DFT results

HfNb2C3 (space group P-3m1) was studied in r2SCAN, where its shear modulus μ equals 212 GPa and its elastic modulus (E) equals 511 GPa.
honeycomb layered Na3Co2SbO6 was studied in r2SCAN+U, where its shear modulus μ equals 66 GPa and its elastic modulus (E) equals 166 GPa.
orthorhombic RbAu3Cd5 (space group Cmcm) was studied in r2SCAN, where its shear modulus μ equals 13 GPa and its elastic modulus (E) equals 37 GPa.
orthorhombic Lu3Te4 (space group Cmmm) was studied in r2SCAN, where its shear modulus μ equals 32 GPa and its elastic modulus (E) equals 79 GPa.
orthorhombic Mo12NiSi3 (space group Pmmm) was studied in r2SCAN+rVV10, where its shear modulus μ equals 142 GPa and its elastic modulus (E) equals 362 GPa.
Within r2SCAN+rVV10, orthorhombic PbAl2S4 (space group Cccm) is found to have a shear modulus μ of 26 GPa and an elastic modulus (E) of 65 GPa.
Li2Pt2Sn (space group P-3m1) was studied in r2SCAN+rVV10, where its shear modulus μ equals 26 GPa and its elastic modulus (E) equals 70 GPa.
Within r2SCAN+rVV10, rhombohedral Li3AgGe (space group R3m) is found to have a shear modulus μ of 24 GPa and an elastic modulus (E) of 62 GPa.
cubic BaSrPb2O6 (space group Fm-3m) was studied in r2SCAN, where its shear modulus μ equals 71 GPa and its elastic modulus (E) equals 178 GPa.
Within r2SCAN, LuFe2ScO6 (space group P3) is found to have a shear modulus μ of 79 GPa and an elastic modulus (E) of 206 GPa.
Within r2SCAN+rVV10, Ca4TeSe3 (space group R3m) is found to have a shear modulus μ of 4 GPa and an elastic modulus (E) of 11 GPa.
Within r2SCAN, Hf2RuAl3 (space group P63/mmc) is found to have a shear modulus μ of 101 GPa and an elastic modulus (E) of 249 GPa.
perovskite TmGaO3 was studied in r2SCAN, where its shear modulus μ equals 98 GPa and its elastic modulus (E) equals 254 GPa.
Within r2SCAN, hexagonal Na3BaGe3 (space group P6_3/m) is found to have a shear modulus μ of 17 GPa and an elastic modulus (E) of 41 GPa.
rhombohedral SbSiTe3 (space group R-3) was studied in r2SCAN+D4, where its shear modulus μ equals 13 GPa and its elastic modulus (E) equals 33 GPa.
Within r2SCAN, CuMg2GaS4 (space group I-42m) is found to have a shear modulus μ of 27 GPa and an elastic modulus (E) of 71 GPa.
tetragonal MgGa2SiN4 (space group I-42m) was studied in r2SCAN+rVV10, where its shear modulus μ equals 111 GPa and its elastic modulus (E) equals 279 GPa.
monoclinic Y2ZrO5 (space group C2/m) was studied in r2SCAN, where its shear modulus μ equals 66 GPa and its elastic modulus (E) equals 174 GPa.
Within r2SCAN, orthorhombic MgZn2O3 (space group Imm2) is found to have a shear modulus μ of 44 GPa and an elastic modulus (E) of 120 GPa.
triclinic Ag2HgSiTe3Se (space group P1) was studied in r2SCAN+rVV10, where its shear modulus μ equals 13 GPa and its elastic modulus (E) equals 34 GPa.
Nb3Ru5B2 (space group P4/mbm) was studied in r2SCAN, where its shear modulus μ equals 159 GPa and its elastic modulus (E) equals 403 GPa.
trigonal ScPd2In2 (space group P-3m1) was studied in r2SCAN, where its shear modulus μ equals 44 GPa and its elastic modulus (E) equals 117 GPa.
Within PBEsol, hexagonal ZrAuGa (space group P-6m2) is found to have a shear modulus μ of 68 GPa and an elastic modulus (E) of 175 GPa.
monoclinic PbSeO4 was studied in r2SCAN, where its shear modulus μ equals 24 GPa and its elastic modulus (E) equals 62 GPa.